Simulation summary

ScGaAlN3 (P3m1) by LDA (VWN) → hole effective mass (harmonic mean over directions) 0.679 m₀
Sc2Fe (I4/mcm) by PBEsol → ρ_calc 4.532 g cm⁻³, avg. NN distance rNN 2.668 Å, a-axis lattice constant 6.170 Å, unit cell dimension c 5.612 Å, average nearest-neighbor distance at the 4-coordinate Sc site 2.668 Å
RuIrAgCu (P3m1) by PET-MAD-S 1.6 (machine-learned potential) → compression modulus 184 GPa
PbTiO3 (PTO) (P4mm), biaxial ε∥ = +2.25%, (001) plane by PBE (remark: doubtful: it relaxed to a cell whose proportions differ from the given one's by over 8%) → strain energy 6.604 meV atom⁻¹, mean in-plane stress (negative in compression) 3.188 GPa